DFT results

A (100)-oriented surface of Au$_{4}$ZrLu (space group C2/m, monoclinic) (film thickness 8.9 Å) was studied in PET-MAD-S 1.6 (machine-learned potential), where its surface energy equals 1.5 J/m2.
Within rev-vdW-DF2, a (11$\bar{2}$0)-oriented surface of NiCo$_{2}$Si$_{6}$ (space group P$\bar{3}$m1, trigonal) (film thickness 5.7 Å) is found to have a work function of 5.0 eV.
Within r2SCAN, a (100)-oriented surface of alpha-anhydrous cadmium sulfate (space group Pmn2$_{1}$, orthorhombic) (film thickness 13.0 Å) is found to have an ionization energy of 7.9 eV.
In the lab, bulk Rh3Te4 (Cr3S4 type, C2/m) shows a band gap of 0 eV (metallic, no gap). Within AM05, a (001)-oriented surface of Rh$_{3}$Te$_{4}$ (space group C2/m, monoclinic) (film thickness 11.8 Å) is found to have a calculated band gap of 0.0 eV.